DFT results

normal O site near the interface of an amorphous SiO2 film on amorphous InGaZnO4 (model 2) (2.1 Å into the amorphous InGaZnO4 from interface 2, total charge +1, reaction: O-H → H on another O, sought towards the channel's middle) was studied in HISS (remark: one path at one site in one model; an end point may not be fully relaxed; the reactants have a lower arrangement; not checked against measurements), where its forward barrier equals 0.83 eV and its reaction energy (final less initial state) equals -1.14 eV.
Within r2SCAN meta-GGA, a Si DB with three C nearest neighbours near the interface of SiO2/4H-SiC, polar faces (0.8 Å into the 4H-SiC from interface 1, the Si face, (0001), of 4H-SiC against SiO2, total charge +1, reaction: Si-H + H in a bond of the channel → bare Si + H2) (remark: one path at one site in one model; the H2 is bound to the site; the same calculation in HSE06 missed its lab check) is found to have a forward barrier of 0.50 eV, a reverse barrier of 0.89 eV and a reaction energy (final less initial state) of -0.38 eV.
an O vacancy near the interface of SiO2 on Si0.75Ge0.25(001) strained to Si (0.1 Å into the amorphous SiO2 from interface 1, total charge 0, reaction: Si-Si + H2O → Si-OH + H-Si) was studied in HSE06 hybrid DFT (remark: one path at one site in one model; not checked against measurements), where its forward barrier equals 1.50 eV, its reverse barrier equals 2.68 eV and its reaction energy (final less initial state) equals -1.18 eV.
Within HSE06 hybrid DFT, a regular Si-N bond near the interface of nitrided SiO2 on Si(001) (1.5 Å into the amorphous SiO2 from interface 1, total charge 0, reaction: Si-N + HF → Si-F + H-N) (remark: one path at one site in one model; may include a change elsewhere in the stack; more than one step, with one saddle converged; not checked against measurements) is found to have a forward barrier of 0.68 eV and a reverse barrier of 1.34 eV.
Within HISS, a Ge DB backed by three Ge atoms near the Ge(001)/Al2O3 interface (0.7 Å into the Ge from interface 1, the upper (001) face of Ge against Al2O3, total charge +1, reaction: Ge-H + H on an anion → bare Ge + H2) (remark: one path at one site in one model; an end point may not be fully relaxed; the reactants have a lower arrangement; not checked against measurements) is found to have a forward barrier of 2.53 eV.
Within HSE06 hybrid DFT, a Si DB backed by three Si atoms near the Si(001)/Si2N2O interface (1.0 Å into the Si from interface 2, total charge 0, reaction: Si• + HF → Si-F + H) (remark: one path at one site in one model; a route with other bond changes is lower; the released atom ends up bonded, not free; an end point may not be fully relaxed; not checked against measurements) is found to have a forward barrier of 1.07 eV and a reverse barrier of 1.52 eV.
Si dangling bond back-bonded to two N and one O near the Si4O5N2/Si(001) interface (1.9 Å into the amorphous Si4O5N2 from interface 1, total charge 0, reaction: Si-H + H2O → Si-OH + H2) was studied in r2SCAN meta-GGA (remark: one path at one site in one model; not checked against measurements), where its forward barrier equals 1.83 eV, its reverse barrier equals 2.43 eV and its reaction energy (final less initial state) equals -0.60 eV.
a regular Al-O bond near the amorphous Al2O3/bixbyite In2O3(001) interface (0.4 Å into the amorphous Al2O3 from interface 1, total charge 0, reaction: Al-O + H2 → Al-H + H-O) was studied in RPBE (remark: one path at one site in one model; the bonds that change differ from those named; not checked against measurements), where its forward barrier equals 1.09 eV, its reverse barrier equals 0.15 eV and its reaction energy (final less initial state) equals 0.94 eV.